formula & space group & system & functional & remark & computed band gap [eV] \\
\hline
monoclinic C$_{5}$H$_{10}$F$_{6}$N$_{2}$O$_{4}$Se$_{2}$ & P2$_{1}$/c, no. 14 & lattice parameters set to C$_{5}$H$_{10}$F$_{6}$N$_{2}$O$_{4}$S$_{2}$ values & DD-RSH-CAM & - & 8.5 \\
tetragonal Ti$_{4}$CoIr$_{8}$Al$_{3}$ & P4/mmm, no. 123 & at a pressure of 8 GPa & r2SCAN & - & 0.0 \\
La2AsTe & P63/mmc & - & HSE06 & - & 0.0 \\
Bi2TeI & R-3m & - & HSE06 & doubtful & 0.2 \\
tetragonal MoCo$_{4}$Al$_{5}$ & P4/mmm, no. 123 & -3% (100) biaxial strain, out-of-plane dimension fixed & WC & - & 0.0 \\
CdHg3STe3 & Amm2 & +2% biaxial strain in the (001) plane, other dimensions held & PBE0 & - & 0.7 \\
tetragonal BaZnCd$_{6}$ & P4/mmm, no. 123 & under biaxial strain of +2% in the (110) plane & LDA & - & 0.0 \\
Mn3Fe & P63/mmc & - & PBEsol & - & 0.0 \\